First-principles data

With r2SCAN, we obtain for Li5Mg7 (space group C2/m) a permittivity at 633 nm (ε1) of -23 and a permittivity at 633 nm (ε2) of 24. Calculations on Ca7Mg (space group Fm-3m) with r2SCAN yield a permittivity at 633 nm (ε1) of -9.9 and a permittivity at 633 nm (ε2) of 4.5. Calculations on CaAu2Zn4 (space group P42/mnm) with r2SCAN yield a permittivity at 633 nm (ε1) of -11 and a permittivity at 633 nm (ε2) of 21. With r2SCAN, we obtain for Mo3OsBe8 (space group P3m1) a permittivity at 633 nm (ε1) of 0.57 and a permittivity at 633 nm (ε2) of 28. Calculations on Ni4Pt4Cu (space group I4/mmm) with r2SCAN yield a permittivity at 633 nm (ε1) of -15 and a permittivity at 633 nm (ε2) of 22. Calculations on Dy2Ni2Al (space group Immm) with r2SCAN yield a permittivity at 633 nm (ε1) of -1.5 and a permittivity at 633 nm (ε2) of 19. Calculations on BaPtGe2Si (space group I4mm) with r2SCAN yield a permittivity at 633 nm (ε1) of 0.79 and a permittivity at 633 nm (ε2) of 15. Calculations on La2PdAgSb4 (space group P-4m2) with r2SCAN+rVV10 yield a permittivity at 633 nm (ε1) of 4.9 and a permittivity at 633 nm (ε2) of 11. With r2SCAN, we obtain for CaAu4In5 (space group C2/m) a permittivity at 633 nm (ε1) of -20 and a permittivity at 633 nm (ε2) of 23. With r2SCAN, we obtain for Ta2NiPd6 (space group Fmmm) a permittivity at 633 nm (ε1) of 2.6 and a permittivity at 633 nm (ε2) of 27. With r2SCAN, we obtain for CaAl2Ge2 (space group P-3m1) a permittivity at 633 nm (ε1) of 22 and a permittivity at 633 nm (ε2) of 7.3. With r2SCAN, we obtain for HfZr2NiCu2In3 (space group Amm2) a permittivity at 633 nm (ε1) of 3.4 and a permittivity at 633 nm (ε2) of 21.